optB88-vdW//r2SCAN+rVV10 predicts that the reaction [C8H17S]* + Hf(NMe2)4 → NMe2* + [C8H17S]Hf(NMe2)3 (Hf(NMe2)4 = tetrakis(dimethylamido)hafnium) at a full inhibitor layer of 1-octanethiol (bound by OctSH + OH* → C8H17S* + H2O; 4.2 per nm²) on amorphous HfO2 with 6.7×10¹⁴ OH/cm² (surface cell area 1.19 nm²) (remark: not checked against measurements; a higher saddle may lie on the way; from a constrained structure, not a true saddle; one patch of a glass that a learned potential made) has a saddle-point energy relative to the isolated reactants of 2.01 eV and a ΔE‡ (from the adsorbed state) of 2.91 eV.